{"compound": "KNaMoO4", "space_group": "Pnma", "method": "r2SCAN", "calculated least direct gap [eV]": 5.02}
{"compound": "PbGeS2", "space_group": "P2_1/m", "method": "HSE06", "calculated least direct gap [eV]": 1.20}